Simulation summary

NiCoSc2 (P4/mmm) / r2SCAN / mean imaginary dielectric constant ε₂ due to interband transitions at wavelengths of 800 to 2500 nm 14